Calculated properties

At the r2SCAN level, GaAlFe$_{2}$Ge$_{2}$ (P4mm, #99) shows a V/N of 14.1 A^3/atom. According to rVV10, AuPt2Zn (I-4m2) (-2% biaxial strain in the (001) plane) has an electronic DOS in a window of about ±0.2 eV centered on the Fermi energy of 0.680 states/eV per atom and a mean magnitude of the group velocity on the Fermi surface of 3.909 10⁵ m/s. At the r2SCAN level, Ge$_{2}$Si (P-3m1, #164) (-0.75% biaxial strain in the (0001) plane) shows a total energy per atom referenced to zero strain of 1.723 meV per atom and an average of the two in-plane principal stresses (tension taken as positive) of -1.526 GPa. At the PBEsol level, Al$_{2}$GaInSb$_{4}$ (P-42m, #111) (remark: without LO-TO splitting) shows a highest optical phonon frequency at Γ of 314 cm⁻¹.